| Formula | System | Functional | q<sub>B</sub>(reacting Ti, TS) from Bader charge analysis [e] | q<sub>B</sub>(reacting C, TS) from Bader charge analysis [e] | q<sub>B</sub>(reacting S, TS) from Bader charge analysis [e] |
|---|---|---|---|---|---|
| clean (100) surface of TiN | reaction C2H5S* → C2H5* + S* at a full inhibitor layer of diethyl disulfide (bound by Et2S2 → 2 C2H5S*; 2.8 per nm²), 1.78 nm² cell | r2SCAN+rVV10 | 1.89 | -0.18 | -0.78 |